Simulation summary

## ⅓ Br + ⅓ Cl + ⅓ NC on Si(111)
VASP (HSE06) results
IP: 6.98 eV
χ: 5.81 eV

## (111) surface of diamond strained by +2.5% and fully terminated with equal numbers of chlorine, fluorine and hydrogen atoms
Our DFT code (r2SCAN) results
IP: 6.27 eV
χ: 2.05 eV